HSE06 predicts that LiNbO3-type lithium tantalate has a calculated least direct gap of 5.49 eV. Experimentally, it has a smallest direct gap of 4.9 eV (298 K).